DFT results

[PET-OMat-S+D3(BJ) (machine-learned potential)] Ga5Al3Te2Se3S3 [P3m1]: formation enthalpy = -0.56 eV per atom
[DFT (PBE)] ZnMg3O4 [P4/mmm]: formation enthalpy = -2.37 eV per atom
[DFT (PBEsol)] Cu2SrSb2 [P4/nmm]: formation enthalpy = -0.46 eV per atom
[DFT (PBE)] Al4CuPt [R-3m] (remark: doubtful: it includes the strain energy of another functional's geometry): formation enthalpy = -0.46 eV per atom
[SevenNet-l3i5+D3(BJ) (machine-learned potential)] BiSbSTe2 [C2/m]: formation enthalpy = -0.22 eV per atom
[DFT (PBEsol)] ZrHfCN [Pmn21] (remark: doubtful: it includes the strain energy of another functional's geometry): formation enthalpy = -1.34 eV per atom
[SevenNet-0 (machine-learned potential)] MgZnSi2O6 [I222]: formation enthalpy = -2.55 eV per atom
[DFT-LDA] Mo3Ti2 [C2/m] (remark: doubtful: it includes the strain energy of another functional's geometry): formation enthalpy = -0.10 eV per atom
[PET-OMat-S (machine-learned potential)] FeSi-type AlPt: formation enthalpy = -1.05 eV per atom; vs lab value: formation enthalpy = -1.04 eV/atom (298 K)
[DFT (PBE)] HfZr2TiO8 [I-42m]: formation enthalpy = -3.35 eV per atom
[DFT (r2SCAN)] CoLiAs [P4/nmm]: formation enthalpy = -0.50 eV per atom
[DFT-LDA] Nb2LiNaO6 [R3] (remark: doubtful: it includes the strain energy of another functional's geometry): formation enthalpy = -2.84 eV per atom